Computed values

| formula | case | method | remark | result |
|---|---|---|---|---|
| clean a-InGaZnO4 slab | Cl atom (in a molecule with no bond to the surface; bonded to 2 F) of intact adsorbed ClF3, surface coverage 0.86 nm⁻² | r²SCAN on r²SCAN+rVV10 geometries | one small patch, and a learned potential made the glass; partly dissociated, with a bond stretched by over 18%; at best metastable, as a reacted form is lower; less sure, as electrons probably drifted into a level that the hole pulls down; a charge-transfer final state, so the main line may lie higher | Bader charge of Cl with the core hole (hole charge included) 1.11 e; increase in the adsorbate's Bader electron population with the core hole (an overestimate of the charge transfer) 0.63 |
| NiSi(010) (clean surface, Pnma indexing, b = shortest axis) | Cl atom (in CH3Cl2Si; bonded to Si, and to Ni of the surface) of reacted SiMeCl3 (split into CH3Cl2Si (on Ni and Si) and Cl (on Si)), surface coverage 0.89 nm⁻² | r²SCAN on r²SCAN+rVV10 geometries | the thin slab distorts; the surface is metastable, as it has a lower form; other products may be lower | Q_Bader of Cl (ground state) -0.72 e; Bader charge of Cl with the core hole (hole charge included) -0.08 e; increase in the adsorbate's Bader electron population with the core hole (an overestimate of the charge transfer) 0.63 |
| (101) face of alpha-cristobalite SiO2 carrying 4.9 hydroxyls per square nanometre as single silanols | Cl atom (in Cl3H2HfO3Zr; bonded to Zr; accepting an H bond from O; one of 3 alike) of the adsorbed product of the step Hf-O-H* + ZrCl4 → Hf-O-ZrCl3* + HCl (earlier: HfCl4 binds at O-H and loses Cl as HCl, then H2O replaces the grafted group's Cl with OH, releasing HCl (three times)), surface coverage 0.61 nm⁻² | r²SCAN on r²SCAN+rVV10 geometries | the product may have lower forms | Q_Bader of Cl (ground state) -0.66 e; Bader charge of Cl with the core hole (hole charge included) 0.07 e; increase in the adsorbate's Bader electron population with the core hole (an overestimate of the charge transfer) 0.08; CLS_max − CLS_min for Cl 2p3/2 over like atoms (initial state) 0.22 eV |
| (110) surface of molybdenum with a 2×1 superstructure of oxygen in threefold hollows at half-monolayer coverage | Cl atom (bonded to 3 Mo of the surface) of the adsorbed product of the step TiCl4 → TiCl3* + Cl*, surface coverage 0.89 nm⁻² | r²SCAN on r²SCAN+rVV10 geometries | the product may have lower forms | Q_Bader of Cl (ground state) -0.54 e; Bader charge of Cl with the core hole (hole charge included) -0.03 e; increase in the adsorbate's Bader electron population with the core hole (an overestimate of the charge transfer) 0.56 |
| hydroxylated α-Al2O3(0001), with 15.3 bridging OH per nm² | Cl atom (in Cl3HMoO; bonded to Mo; one of 3 alike) of the adsorbed product of the step O-MoCl4* + H2O → O-MoCl3(OH)* + HCl (earlier: MoCl5 binds at O-H and loses Cl as HCl), coverage 0.73 per nm² | r²SCAN on r²SCAN+rVV10 geometries | the product may have lower forms | Q_Bader of Cl (ground state) -0.50 e; Bader charge of Cl with the core hole (hole charge included) 0.10 e; increase in the adsorbate's Bader electron population with the core hole (an overestimate of the charge transfer) 0.19; CLS_max − CLS_min for Cl 2p3/2 over like atoms (initial state) 0.31 eV |
| bare Ge(100) in the p(2×2) buckled-dimer reconstruction | Cl atom (in ClH2Si; bonded to Si) of reacted SiH2Cl2 (split into ClH2Si (on Ge) and Cl (on Ge)), surface coverage 0.78 nm⁻² | r²SCAN on r²SCAN+rVV10 geometries | other products may be lower | Q_Bader of Cl (ground state) -0.78 e; Bader charge of Cl with the core hole (hole charge included) -0.02 e; increase in the adsorbate's Bader electron population with the core hole (an overestimate of the charge transfer) 0.36 |
| Si(100)-(2×1), with one H on each dimer atom | Cl atom (in AlCl2; bonded to Al; one of 2 alike) of the adsorbed product of the step Si-H* + AlCl3 → Si-AlCl2* + HCl, coverage 0.85 per nm² | r²SCAN on r²SCAN+rVV10 geometries | the product may have lower forms | Q_Bader of Cl (ground state) -0.80 e; Bader charge of Cl with the core hole (hole charge included) 0.01 e; increase in the adsorbate's Bader electron population with the core hole (an overestimate of the charge transfer) 0.36 |
| bare (0001) β-Si3N4 | Cl atom (bonded to Si of the surface) of reacted HCl (split into Cl (on Si) and H (on N)), surface coverage 0.67 nm⁻² | r²SCAN on r²SCAN+rVV10 geometries | the surface is metastable, as it has a lower form; other products may be lower | Q_Bader of Cl (ground state) -0.75 e; Bader charge of Cl with the core hole (hole charge included) 0.03 e; increase in the adsorbate's Bader electron population with the core hole (an overestimate of the charge transfer) 0.22 |
| adsorbate-free Co (0001) facet | Cl atom (in Cl4Mo; bonded to Mo, and to 3 Co of the surface) of reacted MoCl5 (split into Cl4Mo (on Co) and Cl (on Co)), surface coverage 1.19 nm⁻² | r²SCAN on r²SCAN+rVV10 geometries | other products may be lower | Q_Bader of Cl (ground state) -0.58 e; Bader charge of Cl with the core hole (hole charge included) -0.06 e; increase in the adsorbate's Bader electron population with the core hole (an overestimate of the charge transfer) 0.66 |
| adsorbate-free Cu (111) facet | Cl atom (in Cl3MoO; bonded to Mo, and to Cu of the surface; one of 2 alike) of the adsorbed product of the step MoOCl4 → MoOCl3* + Cl*, surface coverage 1.14 nm⁻² | r²SCAN on r²SCAN+rVV10 geometries | may be in another magnetic state; the product may have lower forms | Q_Bader of Cl (ground state) -0.57 e; Bader charge of Cl with the core hole (hole charge included) -0.02 e; increase in the adsorbate's Bader electron population with the core hole (an overestimate of the charge transfer) 0.68 |
| Ir(111), with a quarter layer of O in fcc hollows (2×2) | Cl atom (in Cl4Ta; bonded to Ta, and to Ir of the surface; Cl-Ta 2.56 Å, Cl-surface Ir 2.40 Å; one of 2 alike) of reacted TaCl5 (split into Cl4Ta (on Ir and O) and Cl (on Ir)), coverage 0.98 per nm² | r²SCAN on r²SCAN+rVV10 geometries | other products may be lower | Q_Bader of Cl (ground state) -0.45 e; Bader charge of Cl with the core hole (hole charge included) 0.03 e; increase in the adsorbate's Bader electron population with the core hole (an overestimate of the charge transfer) 0.66; CLS_max − CLS_min for Cl 2p3/2 over like atoms (initial state) 0.29 eV |
| bare TiO2 anatase (101) surface | Cl atom (bonded to Ti of the surface) of the adsorbed product of the step MoO2Cl* → MoO2* + Cl* (earlier: MoO2Cl2 dissociates at its bond to Cl), surface coverage 0.86 nm⁻² | r²SCAN on r²SCAN+rVV10 geometries | the product may have lower forms | Q_Bader of Cl (ground state) -0.52 e; Bader charge of Cl with the core hole (hole charge included) 0.10 e; increase in the adsorbate's Bader electron population with the core hole (an overestimate of the charge transfer) 0.36 |
| adsorbate-free Rh (111) facet | Cl atom (bonded to 3 Rh of the surface) of reacted BCl3 (split into BCl2 (on Rh) and Cl (on Rh)), surface coverage 1.01 nm⁻² | r²SCAN on r²SCAN+rVV10 geometries | other products may be lower | Q_Bader of Cl (ground state) -0.40 e; Bader charge of Cl with the core hole (hole charge included) -0.01 e; increase in the adsorbate's Bader electron population with the core hole (an overestimate of the charge transfer) 0.65 |
| bare CoSi2(111), ending in a Si-Co-Si trilayer | Cl atom (bonded to Zr, and to Si of the surface; one of 2 alike) of intact adsorbed ZrCl4, coverage 0.91 per nm² | r²SCAN on r²SCAN+rVV10 geometries | at best metastable, as a reacted form is lower | Q_Bader of Cl (ground state) -0.68 e; Bader charge of Cl with the core hole (hole charge included) -0.07 e; increase in the adsorbate's Bader electron population with the core hole (an overestimate of the charge transfer) 0.50 |